Q: What does DFT (PBE) give for rock-salt cadmium oxide (remark: doubtful)?
A: The electronic DOS in a window of about ±0.4 eV centered on the Fermi energy is 0.047 states/eV per atom.

Task: estimate the GFN1-xTB (tight binding) result for a boron atom occupying a carbon lattice site (B(C)) (site 3 of 6) in TaSi5C6 (P3m1, No. 156) (1 in 24).
Answer: electronic DOS in a window of about ±0.4 eV centered on the Fermi energy 0.271 states/eV per atom

Q: What does DFT-LDA give for the neutral tin self-interstitial (Sn(i)) in NbSnS4 (P3m1, No. 156) (24-atom cell)?
A: The electronic DOS in a window of about ±0.4 eV centered on the Fermi energy is 0.325 states/eV per atom.

Task: estimate the r2SCAN+D4 result for sulfur (Pm-3m, No. 221).
Answer: electronic DOS in a window of about ±0.4 eV centered on the Fermi energy 0.436 states/eV per atom

Q: What does optB88-vdW give for a selenium atom occupying a phosphorus lattice site (Se(P)) in BaZn2P2 (I4/mmm, No. 139) (1 in 10)?
A: The electronic DOS in a window of about ±0.4 eV centered on the Fermi energy is 0.140 states/eV per atom.

Q: What does r2SCAN meta-GGA give for Nb4AsP3 (Cm) (under +1% of biaxial strain in the (001) plane ({101} on the underlying tetragonal axes))?
A: The electronic DOS in a window of about ±0.4 eV centered on the Fermi energy is 0.218 states/eV per atom.

Task: estimate the r2SCAN meta-GGA result for silver arsenide (P63cm, No. 185).
Answer: electronic DOS in a window of about ±0.4 eV centered on the Fermi energy 0.197 states/eV per atom

Task: estimate the DFT (PBEsol) result for a bismuth atom occupying a titanium lattice site (Bi(Ti)) in TiTaCN (R3m, No. 160) (1 in 13).
Answer: electronic DOS in a window of about ±0.4 eV centered on the Fermi energy 0.324 states/eV per atom